CH3CHOH on the (0001) surface of ruthenium precovered with 9.8 CO species per nm², slab cell with a surface area of 1.02 nm² by rev-vdW-DF2 (remark: this method missed its lab check on clean surfaces; includes a transfer of charge that depends on the cell, and is probably overstated; it binds differently on the clean surface) -> change in adsorption energy relative to the clean surface (positive = weaker binding) 0.10 eV
Mo(CO)6 adsorbed on Mo(321) with an O precoverage of 10.8 nm⁻², slab cell with a surface area of 1.67 nm² by RPBE//rev-vdW-DF2 (remark: the same calculation in rev-vdW-DF2 missed its lab check on clean surfaces; an adsorbed state may be short-lived; it binds differently on the clean surface) -> change in adsorption energy relative to the clean surface (positive = weaker binding) 2.67 eV
RhCl(PF3)2 adsorbed on Rh(211) with an B precoverage of 11.2 nm⁻², slab cell with a surface area of 1.78 nm² by RPBE//rev-vdW-DF2 (remark: the same calculation in rev-vdW-DF2 missed its lab check on clean surfaces; the surface itself rearranges; a bond is so stretched that an adsorbate may be little more than its pieces; it may split as it lands; an adsorbed state may be short-lived; the clean surface was searched harder than the layer) -> change in adsorption energy relative to the clean surface (positive = weaker binding) 0.03 eV